Calculated properties

At the MACE-MPA-0 (machine-learned potential) level, Al3CoTaTi (Amm2, no. 38) shows a min. optical phonon freq. at Γ (imag. as negative) of 102.7 cm^-1.